Computed values

a-InGaZnO4 cooled at a rate of 3 × 10¹² K/s, Ga atom (bonded to 4 O; 2.98 Å from the defect) at an O vacancy holding one H (charge -1; as H on metal; the missing O was bonded to 2 In, 1 Ga and 1 Zn; nearest metals In at 1.3 Å, In at 2.1 Å, Ga at 2.3 Å, Zn at 2.7 Å and Ga at 3.4 Å); r2SCAN (remark: such values missed their lab check; a learned potential made the glass; metals trap two of the electrons, and in HSE06 such forms are almost never as stable as charge +1); ⁷¹Ga quadrupole coupling C_Q (eQV_zz/h): -22.1 MHz; asymmetry parameter η of the electric field gradient tensor: 0.59